| Crystal | Space group | Method | Remark | Mixing energy relative to YOF and LaOF in the P4/nmm structure [meV atom⁻¹] |
|---|---|---|---|---|
| Y3LaO4F4 | I4mm, tetragonal | HSE06 | doubtful: it includes the strain energy of another functional's geometry | 18.86 |